Calculated properties

When a supported Pd_6 cluster on bare TiN(100) (no chemical reaction with the support) is calculated with r2SCAN+rVV10 (remark: this method missed its lab check; a larger cell may hold a lower, longer shape), the energy of the heaped or upright form less the flat-lying form is -0.22 eV.
When 4-atom W cluster on the Al(111) surface (no chemical reaction with the support) is calculated with DFT-PBEsol (remark: the same calculation in r2SCAN+rVV10 missed its lab check; rests on an intact structure that is metastable against reacting with the surface), the energy of the heaped or upright form less the flat-lying form is 0.87 eV.
We ran DFT-PBEsol on 4-atom Au cluster on the Cu(100) surface (no chemical reaction with the support) (remark: the same calculation in r2SCAN+rVV10 missed its lab check; a larger cell may hold a lower, longer shape) and found that its energy of the heaped or upright form less the flat-lying form is 0.98 eV.
When a supported Rh_6 cluster on bare AlN(10-10) (no chemical reaction with the support) is calculated with HSE06+D3(BJ)//r2SCAN+rVV10 (remark: the same calculation in r2SCAN+rVV10 missed its lab check; a larger cell may hold a lower, longer shape; the flat form isn't level), the energy of the heaped or upright form less the flat-lying form is 0.23 eV.
We ran HSE06+D3(BJ)//r2SCAN+rVV10 on cobalt cluster (n = 4) on a monolayer WSe₂ support (no chemical reaction with the support) (remark: the same calculation in r2SCAN+rVV10 missed its lab check; rests on an intact structure that is metastable against reacting with the surface; the program warned about an electronic state; the flat form isn't level) and found that its energy of the heaped or upright form less the flat-lying form is -0.06 eV.
When a supported Ta_5 cluster on bare TiC(100) (no chemical reaction with the support) is calculated with RPBE (remark: the same calculation in r2SCAN+rVV10 missed its lab check; rests on an intact structure that is metastable against reacting with the surface), the energy of the heaped or upright form less the flat-lying form is 0.07 eV.
When 2-atom Ir cluster on the Rh(111) surface (no chemical reaction with the support) is calculated with RPBE (remark: the same calculation in r2SCAN+rVV10 missed its lab check), the energy of the heaped or upright form less the flat-lying form is 1.57 eV.
We ran DFT-PBEsol on the α-Al₂O₃(0001)-supported Sn_5 cluster (bare support) (no chemical reaction with the support) (remark: the same calculation in r2SCAN+rVV10 missed its lab check; the flat form isn't level) and found that its energy of the heaped or upright form less the flat-lying form is 0.06 eV.
When Pd_6 on graphene (no chemical reaction with the support) is calculated with DFT-PBEsol (remark: the same calculation in r2SCAN+rVV10 missed its lab check), the energy of the heaped or upright form less the flat-lying form is -1.74 eV.
We ran DFT-PBEsol on a supported Mo2 cluster on SiO₂(101) in the α-cristobalite phase, terminated with 4.9 Si-H groups/nm² (no chemical reaction with the support) (remark: the same calculation in r2SCAN+rVV10 missed its lab check; rests on an intact structure that is metastable against reacting with the surface) and found that its energy of the heaped or upright form less the flat-lying form is -0.09 eV.
When a 5-atom Mo cluster on Ta(110) (unreacted with the surface) is calculated with r2SCAN+rVV10 (remark: this method missed its lab check), the energy of the heaped or upright form less the flat-lying form is 1.20 eV.
We ran rev-vdW-DF2 on Cu_2/Cl:Si(100)-(2×1), each dimer atom singly Cl-capped (no chemical reaction with the support) (remark: the same calculation in r2SCAN+rVV10 missed its lab check; an atom lies within the surface; rests on an intact structure that is metastable against reacting with the surface) and found that its energy of the heaped or upright form less the flat-lying form is 1.40 eV.